Simulation summary

We ran PBEsol on YCo4Sn6 (space group I-42m) and found that its volume is 18.4 Å^3/atom.

We ran PET-OMat-S (machine-learned potential) on FeCoNi (space group Pnma) and found that its volume is 10.6 Å^3/atom.

When SnTe3 (space group P4/mmm) is calculated with LDA, the volume is 31.0 Å^3/atom.

When Hg2Zn3S4Te (space group Cm) is calculated with PBEsol, the volume is 23.4 Å^3/atom.

When Hf2V3W4 (space group Immm) is calculated with PET-MAD-S 1.6 (machine-learned potential), the volume is 16.2 Å^3/atom.

We ran r²SCAN on Ta3NbNi2Si4 (space group Cm) and found that its volume is 14.0 Å^3/atom.

When NaMg2InSe4 (space group I-42m) is calculated with PET-MAD-S 1.6 (machine-learned potential), the volume is 28.3 Å^3/atom.

When Nb5Cr (space group Cmmm) is calculated with PET-OMAD-S (machine-learned potential), the volume is 16.5 Å^3/atom.

We ran r²SCAN on RhAg6Au2 (space group Immm) and found that its volume is 16.9 Å^3/atom.

When Fe4Co2SnSi (space group P-4m2) is calculated with PBEsol, the volume is 11.7 Å^3/atom.

We ran r²SCAN+rVV10 on Fe2Ir (space group C2/m) and found that its volume is 12.7 Å^3/atom.

We ran PET-MAD-S 1.6 (machine-learned potential) on Zr3HfTi2GeSi2 (space group Amm2) and found that its volume is 18.5 Å^3/atom.